First-principles data

compound	symmetry	case	theory	remark	result	observed
Hf2Ni2GaSb	I-42d	-	r²SCAN	-	directionally averaged hole effective mass (harmonic mean) 0.538 m_e; Γ-point frequency of the computational cell's topmost phonon branch 251.9 1/cm	-
monoclinic Ca1 Pb2 Sn1 Te4	P2/m, No. 10	-	r2SCAN+SOC	doubtful: it includes the strain energy of another functional's geometry	formation enthalpy -0.73 eV/atom	-
tetragonal Au1 Mg6 Zn1	I4/mmm, No. 139	-	LDA (VWN)	-	DOS within ~0.2 eV of EF 0.376 states/eV per atom	-
rhombohedral Al2 Bi1 La1 O6	R3, No. 146	+1% biaxial strain in the (0001) plane	LDA	-	cell volume per atom 10.8 Å3/atom	-
MoRuIrO6	P3m1	-0.5% biaxial strain in the (0001) plane	revTPSS	-	DOS within ~0.2 eV of EF 0.276 states/eV per atom; spin polarisation of the electronic states near the Fermi level -3.84 %; maximum atom-resolved spin moment 1.644 μB	-
tetragonal Lu2 Nb1 O8 Ta1	I-4, No. 82	-	HSE	-	calculated bandgap energy 5.44 eV	-
Ag4S3O3	P1	+1% biaxial strain in the (100) plane	LAK	-	calculated bandgap energy 0.29 eV	-
cubic Cu3 In1	Pm-3m, No. 221	on the lattice of Cu3Al	r²SCAN	-	DOS within ~0.2 eV of EF 0.250 states/eV per atom; mean magnitude of the group velocity on the Fermi surface 12.63 10⁵ m/s; direction-averaged ωp 9.528 eV; bulk resistivity × MFP, directional mean 7.035 10⁻¹⁶ Ω m²	-
L12 Ni3Sn	-	+1.6% uniaxial strain along [001], other dimensions held	HISS	-	DOS within ~0.2 eV of EF 0.292 states/eV per atom; mean magnitude of the group velocity on the Fermi surface 3.268 10⁵ m/s; ΔE vs. the undeformed cell 2.455 meV atom⁻¹; σ (uniaxial, tension positive) 4.141 GPa	-
cubic Ba2 O6 Ru1 Zn1	Fm-3m, No. 225	+2% uniaxial strain along [111], other dimensions held	r²SCAN	not the ground state	frequency of the lowest Γ-point optical mode (negative values denote imaginary frequencies) 111.4 1/cm	-
tetragonal Hg1 Mg2 S4 Zn1	P-4m2, No. 115	-	r²SCAN	-	directionally averaged hole effective mass (harmonic mean) 0.582 m_e	-
tetragonal Hf1 Mn1 Ru2	P4/mmm, No. 123	-	optB86b-vdW	-	DOS within ~0.2 eV of EF 0.537 states/eV per atom; mean magnitude of the group velocity on the Fermi surface 4.329 10⁵ m/s; spin polarisation of the electronic states near the Fermi level 53.69 %; maximum atom-resolved spin moment 3.224 μB	-
monoclinic Al3 As2 Ga1 Sb2	Cm, No. 8	-	LDA	-	cell volume per atom 25.2 Å3/atom	-
orthorhombic Ag1 Cu4 Li5	Cmmm, No. 65	-	HSE12	-	calculated bandgap energy 0.00 eV	-
rhombohedral Li2 Nb1 O6 Sb1	R-3, No. 148	-	GGA-PBEsol	-	formation enthalpy -2.16 eV/atom	-
tetragonal Ag1 Ba1 O4 P1	I-4, No. 82	-	r²SCAN	-	cell volume per atom 18.9 Å3/atom	-
2H-SiC	P63mc	+2.4% biaxial strain in the (11-20) plane	r2SCAN0	-	calculated bandgap energy 3.96 eV	unstrained SiC (2H, P63mc): band gap 3.3 eV (indirect)
orthorhombic Ba2 Ca1 Na3 P2 Sb1	Amm2, No. 38	-	AM05	-	electron band mass 0.35 m_e	-
orthorhombic F6 N1 O2 Pt1	Cmmm, No. 65	at 1.5 GPa	r²SCAN	-	net magnetization 0.10 μ_B/atom	-
monoclinic As1 Ba4 Bi3 In1 Tl3	Cm, No. 8	-	HSE	doubtful: it includes the strain energy of another functional's geometry	energy relative to the composition-weighted average of Ba4Tl3InAs4 and Ba4Tl3InBi4 in their Cm forms 10.68 meV atom⁻¹	-
InAl4P5	Imm2	+6.75% shear strain between [100] and [001]	r2SCANh	-	calculated bandgap energy 1.96 eV	-
Mo3Ir	Pm-3n	at 7.5 GPa	HSEsol	-	cell volume per atom 14.5 Å3/atom	-
tetragonal Cs1 Na1 S2 Zn1	I-4m2, No. 119	-	HSE	-	calculated minimum direct band gap 3.044 eV; directionally averaged hole effective mass (harmonic mean) 0.959 m_e; isotropic shear modulus μ (Hill approximation) 13.59 GPa; VRH Young's modulus 34.64 GPa; stiffness matrix element C11 54.55 GPa; stiffness matrix element C12 18.97 GPa	-
NaLi2BrI2	I4/mmm	-	r²SCAN	doubtful: the cell and its end members may not have kept one structure	energy relative to the composition-weighted average of Na3BrI2 and Li3BrI2 in their I4/mmm forms 3.953 meV atom⁻¹	-